1. LuPt2 (Imma): r2SCAN share of sunlight that a flat surface absorbs 45 %, plasmonic quality −ε1/ε2 at 633 nm 0.00, reflectance at 633 nm 50 %, transmittance of daylight through a film 10 nm thick 18 %
2. tetragonal BaCd2Pb2 (I4/mmm, No. 139): r2SCAN share of sunlight that a flat surface absorbs 43 %, plasmonic quality −ε1/ε2 at 532 nm 0.20, reflectance at 532 nm 57 %, transmittance of daylight through a film 10 nm thick 21 %, contrast of the reflectance between polarisations at 532 nm 14 points
3. tetragonal KYNi2Te4 (P4mm, No. 99): r2SCAN+rVV10 share of sunlight that a flat surface absorbs 45 %, plasmonic quality −ε1/ε2 at 633 nm 0.60, reflectance at 633 nm 58 %
4. tetragonal NaBa2Bi3 (I4mm, No. 107): r2SCAN+rVV10 share of sunlight that a flat surface absorbs 47 %, plasmonic quality −ε1/ε2 at 1064 nm 3.50, reflectance at 1064 nm 72 %, transmittance of daylight through a film 10 nm thick 56 %, contrast of the reflectance between polarisations at 1064 nm 63 points
5. tetragonal YMgSn (I4/mmm, No. 139): r2SCAN share of sunlight that a flat surface absorbs 51 %, plasmonic quality −ε1/ε2 at 532 nm 0.00, reflectance at 532 nm 47 %, transmittance of daylight through a film 10 nm thick 28 %, contrast of the reflectance between polarisations at 532 nm 1 points
6. cubic MgPd2In (Fm-3m, No. 225): r2SCAN share of sunlight that a flat surface absorbs 24 %, plasmonic quality −ε1/ε2 at 633 nm 2.30, reflectance at 633 nm 78 %, transmittance of daylight through a film 10 nm thick 61 %
7. tetragonal YCo2B2 (I4/mmm, No. 139): r2SCAN share of sunlight that a flat surface absorbs 48 %, plasmonic quality −ε1/ε2 at 633 nm 0.00, reflectance at 633 nm 51 %, contrast of the reflectance between polarisations at 633 nm 0 points, ratio of the second-greatest to the greatest of the three principal plasma energies 0.77
8. tetragonal ThAsTe (P4/nmm, No. 129): r2SCAN+rVV10 share of sunlight that a flat surface absorbs 55 %, plasmonic quality −ε1/ε2 at 633 nm 0.00, reflectance at 633 nm 32 %, transmittance of daylight through a film 200 nm thick 1 %, contrast of the reflectance between polarisations at 633 nm 12 points, ratio of the second-greatest to the greatest of the three principal plasma energies 1
9. RaBaCu4As4 (P4/mmm): r2SCAN share of sunlight that a flat surface absorbs 52 %, plasmonic quality −ε1/ε2 at 555 nm 0.00, reflectance at 555 nm 36 %, transmittance of daylight through a film 10 nm thick 58 %, contrast of the reflectance between polarisations at 555 nm 44 points
10. tetragonal MgAl2Ge3 (I41/amd, No. 141): r2SCAN share of sunlight that a flat surface absorbs 15 %, plasmonic quality −ε1/ε2 at 250 nm 3.23, reflectance at 250 nm 85 %, transmittance of daylight through a film 10 nm thick 8 %, contrast of the reflectance between polarisations at 250 nm 6 points, ratio of the second-greatest to the greatest of the three principal plasma energies 0.96
11. SrPdGe3 (I4mm): r2SCAN share of sunlight that a flat surface absorbs 41 %, plasmonic quality −ε1/ε2 at 633 nm 0.06, reflectance at 633 nm 51 %, transmittance of daylight through a film 10 nm thick 31 %, contrast of the reflectance between polarisations at 633 nm 20 points, ratio of the second-greatest to the greatest of the three principal plasma energies 1
12. trigonal Cd3Si8C8 (P-3m1, No. 164): r2SCAN share of sunlight that a flat surface absorbs 46 %, plasmonic quality −ε1/ε2 at 633 nm 0.92, reflectance at 633 nm 66 %, contrast of the reflectance between polarisations at 633 nm 19 points, ratio of the second-greatest to the greatest of the three principal plasma energies 1, transmittance of daylight through a film 10 nm thick 61 %